- TlMo6O17 in P-3m1: r2SCAN+U density of states at the Fermi energy 0.039 per eV per atom
- YSn3 in Amm2: r2SCAN density of states at the Fermi energy 0.45 per eV per atom
- Y2CuSb4 in P-4m2: r2SCAN+rVV10 density of states at the Fermi energy 0.31 per eV per atom
- Cr3Al in Pm-3n: r2SCAN density of states at the Fermi energy 0.37 per eV per atom
- KSrF4 in I41/amd: r2SCAN density of states at the Fermi energy 0.22 per eV per atom
- V2Rh3Pt3 in Pm: r2SCAN density of states at the Fermi energy 0.83 per eV per atom
- HfZrIr4Zn2 in P4/mmm: r2SCAN density of states at the Fermi energy 0.074 per eV per atom
- Ca2PdZn7 in P-4m2: r2SCAN density of states at the Fermi energy 0.38 per eV per atom
- CaY2ScS4 in P2/m: r2SCAN density of states at the Fermi energy 0.41 per eV per atom
- CeBiOS2 in P4/nmm: r2SCAN+rVV10 density of states at the Fermi energy 0.73 per eV per atom
- RhCu6 in R-3m: r2SCAN density of states at the Fermi energy 0.31 per eV per atom
- Na2RhO3 in C2/m: r2SCAN density of states at the Fermi energy 0.14 per eV per atom
- CaMg5Rh6 in Immm: r2SCAN density of states at the Fermi energy 0.48 per eV per atom
- CaCoB4 in Pbam: r2SCAN density of states at the Fermi energy 0.13 per eV per atom
- Heusler Pd2TiIn: r2SCAN density of states at the Fermi energy 0.84 per eV per atom
- Mg14ZrZn in P-6m2: r2SCAN density of states at the Fermi energy 0.43 per eV per atom
- MgNi7B3 in I41/amd: r2SCAN density of states at the Fermi energy 0.51 per eV per atom
- CaLaCuSi3 in Fmmm: r2SCAN density of states at the Fermi energy 0.40 per eV per atom
- SnTaTe2 in P63/mmc: r2SCAN+rVV10 density of states at the Fermi energy 0.47 per eV per atom
- La2Pd3InAl4 in P-4m2: r2SCAN density of states at the Fermi energy 0.59 per eV per atom
- CeNiSn2 in Cmcm: r2SCAN density of states at the Fermi energy 0.55 per eV per atom
- TiIr3Al2 in P4/mmm: r2SCAN density of states at the Fermi energy 0.31 per eV per atom
- YPdZnGe2 in I-4m2: r2SCAN density of states at the Fermi energy 0.20 per eV per atom
- LaRu2P2 in I4/mmm: r2SCAN density of states at the Fermi energy 0.54 per eV per atom
- Ca2Pt4InGa3 in P-4m2: r2SCAN density of states at the Fermi energy 0.43 per eV per atom
- ScRhAs in Pnma: r2SCAN density of states at the Fermi energy 0.73 per eV per atom
- Yb6Cl13 in C2/c: r2SCAN density of states at the Fermi energy 1.08 per eV per atom
- CaAuZn2 in Cmcm: r2SCAN density of states at the Fermi energy 0.47 per eV per atom
- SrCa2GaN in P4/mmm: r2SCAN+rVV10 density of states at the Fermi energy 0.43 per eV per atom
- La5Mg4Al in P4/mmm: r2SCAN density of states at the Fermi energy 0.79 per eV per atom
- Y3Pt2Al3 in Pnma: r2SCAN density of states at the Fermi energy 0.74 per eV per atom
- Ba2Pt6GeSb in R-3m: r2SCAN density of states at the Fermi energy 0.39 per eV per atom